r2SCAN+rVV10//rev-vdW-DF2 predicts that the reaction MoO2F2(g) + 8/3 BH3(g) → Mo(s) + 2/3 BF3(g) + 2 BH2OH(g) + H2(g) (remark: this method missed its lab check, putting depositions too far uphill) has an electronic energy of reaction of -5.46 eV, a free energy change of the reaction at 200 °C, 1 bar of each gas of -5.08 eV, a free energy change of the reaction at 300 °C, 1 bar of each gas of -5.05 eV and a free energy change of the reaction at 400 °C, 1 bar of each gas of -5.02 eV.

r2SCAN+rVV10//rev-vdW-DF2 predicts that the reaction Rh(C2H4)2(acac)(g) + 47/2 H2O2(g) → Rh(s) + 9 CO2(g) + 31 H2O(g) (acac: acetylacetonate) (remark: this method missed its lab check, putting depositions too far uphill) has an electronic energy of reaction of -75.53 eV, a free energy change of the reaction at 200 °C, 1 bar of each gas of -86.03 eV, a free energy change of the reaction at 300 °C, 1 bar of each gas of -88.10 eV and a free energy change of the reaction at 400 °C, 1 bar of each gas of -90.11 eV.

RPBE//rev-vdW-DF2 gives the reaction Ru(C6H6)(chd)(g) + 5 H2(g) → Ru(s) + 6 C2H4(g) (chd: 1,3-cyclohexadiene) (remark: this method missed its lab check, putting depositions too far uphill) an electronic energy of reaction of -0.78 eV, a free energy change of the reaction at 200 °C, 1 bar of each gas of -1.26 eV, a free energy change of the reaction at 300 °C, 1 bar of each gas of -1.48 eV and a free energy change of the reaction at 400 °C, 1 bar of each gas of -1.68 eV.